Compound; Space group; System; Method; Remark; Result
amorphous In-Zn mixed oxide with a molar In-to-Zn ratio of 1:2; -; "interstitial H (charge 0; as H on metal; nearest metals Zn at 1.7 Å, Zn at 1.8 Å, In at 2.8 Å, Zn at 2.9 Å and Zn at 3.3 Å)"; LAK on r2SCAN geometries; "not checked against measurements; a learned potential made the glass; the structure isn't a minimum in HSE06; this form is never the stable one in HSE06"; "overall ESR hyperfine broadening from In, Ga and H nuclei (standard deviation σ) 12.8 mT; standard deviation σ of the entire In, Ga and H hyperfine pattern in ESR after removing the nucleus with the largest contribution 9.0 mT; effective fraction of the ~160-atom cell over which the spin is delocalised (participation ratio) 0.056"
α-TeO2; P4_12_12, #92; Li interstitial defect (Li_i); r2SCAN meta-GGA; this charge state isn't settled; Bader charge of the Li atom in charge state -1 0.89 e
(01-12) face of α-AlF3 after addition of one AlF3 formula unit; -; reaction Al* + 3 F* + PMe3(g) → AlF3(PMe3)(g) at the added Al atom (originally bonded to 5 F), 1.92 nm² cell; HSE06-D3(BJ)//r2SCAN+rVV10; not checked against measurements; overall reaction energy, normalised to the number of atoms removed 1.52 eV
amorphous indium gallium zinc oxide with an atomic ratio of In:Ga:Zn = 2:1:1; -; "In atom (bonded to 5 O; 3.89 Å from the defect) at an O vacancy holding two H (charge +2; as one H on metal and a hydroxyl; the missing O was bonded to 1 In, 1 Ga and 2 Zn; nearest metals In at 1.8 Å, Zn at 2.0 Å, Zn at 2.2 Å, Ga at 2.4 Å and Zn at 3.6 Å)"; r2SCAN meta-GGA; "such values missed their lab check, which had only other elements; a learned potential made the glass"; "C_Q (e²qQ/h) of ¹¹⁵In 306 MHz; η (EFG) 0.81"
gaseous CH3CHF; -; name: 1-fluoroethyl radical; ωB97M-V//ωB97X-D3(BJ); -; "adiabatic ionization energy 7.76 eV; EA (adiabatic) 0.09 eV"
amorphous InGaZnO4 with a low mass density of 5.24 g cm⁻³; -; "Zn atom (bonded to 4 O; 3.48 Å from the defect) at interstitial H (charge +1; as a hydroxyl; nearest metals Zn at 2.7 Å, Zn at 2.7 Å, Zn at 2.7 Å, Zn at 3.5 Å and In at 3.8 Å)"; r2SCAN meta-GGA; "not checked against measurements; a learned potential made the glass; without the cell's charged background, about 0.2 eV higher per unit of positive charge; with the core hole its sign may differ"; "initial-state chemical shift of the Zn 1s binding energy from its mean in the defect-free film -0.01 eV; initial-state Zn 1s core-level binding energy shift relative to the same atom in the defect-free structure 0.10 eV"
surface dissociation step CH3CH(CH2)NCH* + * → CH3CH(CH)NCH* + H* on Al/Co-terminated CoAl(110); -; -; rev-vdW-DF2; not checked against measurements; reaction energy with each species adsorbed separately 0.08 eV
(B, Lu)-codoped w-AlN with B on 4.17% and Lu on 4.17% of cation sites; -; stress-free, one quasi-random Al44B2Lu2N48 cell; HSE06 hybrid DFT; -; longitudinal acoustic velocity along c (open circuit) 10.29 km/s
CH3CH2CH3–TiSi2(131) adsorption system (Strukturbericht C54 substrate, Si/Ti termination, Miller indices in the a < b < c setting); -; -; RPBE//rev-vdW-DF2; the same calculation in rev-vdW-DF2 missed its lab check; "chemisorption or physisorption energy (negative if bound) -0.03 eV; formation energy w.r.t. CH4(g) + H2(g) 1.57 eV"
conversion of the ring species cyclo[C(CH2CH3)CH2CH2CHCHCH]* to cyclo[C(CH2CH3)CH2CHCHCHCH]* with release of H* onto Ru(10-11); -; -; r2SCAN+rVV10//rev-vdW-DF2; the same calculation in rev-vdW-DF2 missed its lab check; "transition-state energy relative to the adsorbed reactant 0.00 eV; TS energy vs. gas-phase reactant -3.28 eV"
amorphous Si3N4 with 4.3 NH2 and 4.3 NH per nm²; -; Si atom (bonded to 4 Cl, and to N of the surface) of intact adsorbed SiCl4, coverage 0.86 per nm²; r2SCAN ΔSCF on r2SCAN+rVV10 geometries; "its lab check passed, but had no case like this; one small patch, and a learned potential made the glass; the surface is metastable, as it has a lower form; a bond of the surface opens"; "Si 2p3/2 binding energy (referenced to the vacuum level of the adsorbate-free surface, calibrated to one measured line) 106.78 eV; ΔEB(Si 2p3/2) relative to the substrate line 1.55 eV; Si 2p3/2 initial-state shift vs. the substrate line 1.47 eV; ΔBE_final(Si 2p3/2) vs. substrate peak 0.08 eV"
gaseous MoCpBr; -; name: bromo(cyclopentadienyl)molybdenum; r2SCAN-D4//ωB97X-D3(BJ); the singlet is spin-contaminated, so the true gap is probably about twice this; singlet–triplet splitting ΔEST (singlet minus triplet, no ZPE) 0.26 eV
VC; Fm-3m; H trapped at a vacancy of V, H next to 5 V, host C displaced off the lattice sites, including the vacancy's formation, H taken from H2 gas, removed V referred to the pure element; r2SCAN+rVV10 on rescaled r2SCAN geometries; "not checked against measurements; run without spin, though r2SCAN would give the crystal moments"; "solution energy E_sol excluding zero-point energy 4.26 eV; solution energy including r2SCAN zero-point energy 4.27 eV"
gas-phase dissociation BHMe2 → BMe2 + H; -; -; PBE0-D3(BJ)//ωB97X-D3(BJ); not checked against measurements; energy required to break the bond at T = 0 K 4.22 eV
amorphous In-Ga mixed oxide with a molar In-to-Ga ratio of 1:1; -; Ga atom (bonded to 4 O at 1.84 to 1.93 Å), defect-free, quenched sample 1; r2SCAN meta-GGA; "such values missed their lab check; a learned potential made the glass"; "quadrupole interaction constant C_Q of the ⁷¹Ga nucleus -19.8 MHz; η (EFG) 0.81"
F-covered Ge(100) at 1.6 F atoms/nm², starting from the clean p(2×2) buckled-dimer surface; -; reaction F(g) → F(surface), 1.28 nm² cell; RPBE//r2SCAN+rVV10; r2SCAN+rVV10 missed its lab check on metals; mean energy change of the reaction on going from zero to this coverage -4.36 eV
surface-bound Al(CH3CH(CH2)CH3)Cl2 on Al3Sc (111), Al/Sc-terminated; -; -; detailed balance with unit sticking on optB88-vdW//rev-vdW-DF2; the same calculation in rev-vdW-DF2 missed its lab check on binding energies; "log10 of the desorption rate constant in s⁻¹ at 200 °C -2.6; log10 of the desorption rate constant in s⁻¹ at 300 °C 0.9; log10 of the desorption rate constant in s⁻¹ at 400 °C 3.4"
ligand-exchange intermediate for MoO2F2(g) + AlCl3(g) → MoO2ClF(g) + AlCl2F(g); -; singlet, with both the old and the new bonds; PW6B95-D3(BJ)//ωB97X-D3(BJ); not checked against measurements; ΔH(298 K) relative to separated reactants -103.9 kJ mol⁻¹
C; Fd-3m; Cl on C's site, charge 0, spin 3/2, about C2v symmetry, nucleus: C with 3 C at 1.47 to 1.51 Å and 1 Cl at 1.73 Å, 3.03 Å from the atom with the most spin, mean of 2 alike; HSE06 hybrid DFT; the ground state is unsure; "isotropic HFCC for ¹³C 46.5 MHz; axial component b of the carbon-13 hyperfine tensor (A∥ = a + 2b) 11.6 MHz; ∫(ρ↑ − ρ↓) dV over the atom's Voronoi cell 0.290 electrons; PAW-sphere s spin population of the atom 0.024 electrons; l = 1 component of the spin population in the atom's PAW sphere 0.179 electrons"
a (001) superlattice of perovskite SrTiO3 and BaTiO3; -; 3 and 1 cation planes in turn, stress-free; DFT-LDA; not checked against measurements; E − 0.75 E(perovskite SrTiO3) − 0.25 E(perovskite BaTiO3) 13.3 meV per formula unit
free-standing rutile (P42/mnm) TiO2(001) slab with 3 cation layers; -; bare, held to its symmetry; HSE06 on r2SCAN+rVV10 geometries; "not checked against measurements; these methods wrongly put other TiO2 phases below rutile; keeps its phase only while its symmetry is held"; relative energy E_rel (bulk P42/mnm rutile = 0) 1885.5 meV per cation
reaction SiHClBr2(g) + e⁻ → SiClBr2⁻(g) + H(g); -; -; PBE0-D3(BJ)//ωB97X-D3(BJ); not checked against measurements; thermochemical threshold at 0 K 0.64 eV
bare RuAl(110); -; "surface Ru atom (bonded to 6 Al and 4 Ru, and to Si of the adsorbate; level with the adsorbate-free surface's top heavy atom) beside intact adsorbed Si(OEt)4, coverage 1.00 per nm²"; r2SCAN ΔSCF on r2SCAN+rVV10 geometries; "its lab check passed, but had no case like this; its calibration, in a metal, may not carry over; at best metastable, as a reacted form is lower"; binding energy of the Ru 3d5/2 photoemission line (zero at the Fermi level, calibrated using one measured line) 278.72 eV
M-phase (P21/c) ZrO2 (-111) film with 5 layers of metal ions and vacuum on both sides; -; with 4 × (O replaced by 2 F) on each face per 44 Å² cell; r2SCAN+rVV10; not checked against measurements; "mean bond length of F bound to 3 cations (inside the film) 2.31 Å; mean Bader charge of F bound to 3 cations (inside the film) -0.80 e"
gaseous HfCl3(OEt); -; name: trichloro(ethoxo)hafnium; binary-encounter-Bethe (BEB) theory on Hartree-Fock orbitals with an ωB97M-V threshold; "not checked against measurements; Hartree-Fock's electronic state may differ from DFT's"; "maximum total electron-impact ionization cross section 19.3 Å²; peak position of the electron-impact ionization cross section 76 eV"
the reaction Si2* → 2 Si* on Al-terminated Al3Ta(110); -; -; harmonic transition-state theory on RPBE//rev-vdW-DF2; -; "log10 kf(200 °C) in s⁻¹ 5.0; log10 kf(300 °C) in s⁻¹ 6.4; log10 kf(400 °C) in s⁻¹ 7.4; log10 of the reverse rate constant in s⁻¹ at 300 °C, per site at unit coverages 11.3"
Al(CH3)2* + CuCl* → Al(CH3)2Cl* + Cu* on θ-CuAl2(001) (Al termination); -; -; RPBE//rev-vdW-DF2; "the saddle is only one stage's, and another may be higher; a lower minimum lies just before the saddle; DFT didn't follow the whole path; the top lies below the separated reactants or products"; Ea relative to separately adsorbed reactants -0.05 eV
bare Cu(111); -; "reaction HfCl4 → HfCl3* + Cl* at a full inhibitor layer of trichloro(propyl)silane (bound by Si(nPr)Cl3 → SiC3H7Cl2* + Cl*; 2.0 per nm²), less one molecule per cell,, 1.48 nm² cell"; optB88-vdW//r2SCAN+rVV10; not checked against measurements; "saddle-point energy relative to the isolated reactants -0.80 eV; barrier height measured from the adsorbed state 0.44 eV; ΔETS, inhibited minus uninhibited surface, each at its best site -0.10 eV; ΔEr for forming the adsorbed products from the non-interacting reactants -0.99 eV"
aqueous reaction Si(NH2)3(N(SiH3)2) + H2SO4 → Si(NH2)3(OS(O)2(OH)) + SiH3(NHSiH3); -; undissociated molecules at 1 mol/L in pure water, no explicit solvent; DLPNO-CCSD(T)/CBS//B3LYP-D4 plus ωB97M-V/SMD solvation; checked against only a few measurements; reaction Gibbs energy ΔrG at 25 °C -118.1 kJ mol⁻¹
gaseous SnH2I2; -; name: dihydridodiiodotin; ωB97X-D3(BJ); -; "zero-point vibrational energy (ZPVE) 0.421 eV; min. harmonic vib. freq. 61 cm-1; highest normal-mode frequency (harmonic) 2017 cm-1"
missing O atom near the interface of amorphous HfO2 with amorphous Al2O3; -; 5.2 Å into the amorphous HfO2 from interface 2, at a site bonded to 4 Hf; HISS; "one site in one model; a lower structure may be missing; the same calculation in HSE06 missed its lab check"; (+2/0) charge transition level above the a-HfO2 VBM 4.46 eV
amorphous SiO2 with 4.1 OH per nm²; -; "reaction [C2H3O2]* + Hf(OtBu)4 → OtBu* + [C2H3O2]Hf(OtBu)3 (Hf(OtBu)4 = tetrakis(tert-butoxo)hafnium) at a full inhibitor layer of acetic acid (bound by AcOH + OH* → C2H3O2* + H2O; 3.4 per nm²), 1.45 nm² cell"; r2SCAN+rVV10; "not checked against measurements; an unconfirmed saddle; one patch of a glass that a learned potential made; the slab has a lower form"; "saddle-point energy relative to the isolated reactants -0.10 eV; barrier height measured from the adsorbed state 1.13 eV"